{"formula": "(0001) surface of β-Si3N4 terminated by NH2 (6.0 nm⁻²) and NH (6.0 nm⁻²)", "case": "etch step (*N)2(*NH)SiF + HF(g) → (*N)2SiF2···*NH2 (HF adding across the Si-N back bond (to *NH); biaxially strained by +4%), 1.62 nm² surface cell", "xc": "HSE06-D3(BJ)//r2SCAN+rVV10 with a ωB97M-V cluster correction", "remark": "not checked against measurements", "adsorption energy before reaction (negative if bound) [eV]": -0.78}
{"formula": "clean (2×2)-reconstructed GaAs(111)A surface", "case": "reaction H2S(g) → SH* + H* (dissociative adsorption; SH goes to the Ga atom and H to the As atom) at two bonded surface atoms (bare Ga and bare As), 1.66 nm² surface cell", "xc": "HSE06-D3(BJ)//r2SCAN+rVV10", "remark": "not checked against measurements", "adsorption energy before reaction (negative if bound) [eV]": -0.50, "reaction energy (from the separated reactants to the product) [eV]": -0.73}